Mg2ScS3 (space group P-3m1)
functional: r2SCAN
unscreened plasma energy of free electrons: 3.18 eV
least unscreened plasma energy over polarisations: 1.16 eV
lowest plasmon: 1.50 eV
interband onset: 1.70 eV
width of clear window above plasmon: 0.19 eV
sunlight absorbed by an opaque piece: 70 %

Cu2AsTe4 (space group P-42m)
functional: r2SCAN+rVV10
permittivity at 633 nm (ε1): 2.0
permittivity at 633 nm (ε2): 11

ULaSe4 (space group C2/m, monoclinic)
functional: r2SCAN+rVV10
net moment: 0.00 μB/atom

Rb4BiPu3O12 (space group P-1)
functional: r2SCAN+U
net moment: 0.15 μB/atom